Simulation summary

Crystal	Case	Functional	H-H distance at the transition state (a bond that the reaction breaks) [Å]	Lower bound on the transition state's imaginary frequency [cm-1]
otherwise clean GaAs(001)-β2(2×4)	reaction H2(g) + CH3* → H* + CH4(g) (exchange with a surface group; the molecule's H atom bonds to the surface group's C atom, and the rest of the molecule stays on the surface) at a surface Ga atom at the trench's edge, a neighbouring As bears H, 2.55 nm² cell	r2SCAN+rVV10	1.02	1210